Formula, System, Theory, Remark, "ΔE_seg for the most stable segregation site, bulk Ir substitutional reference (negative = attractive) [eV]"
W at the Σ3 (111)[1-10] symmetric tilt grain boundary in fcc Ir, one solute atom per 0.77 nm², RPBE, the same calculation in r2SCAN missed its lab check, -0.07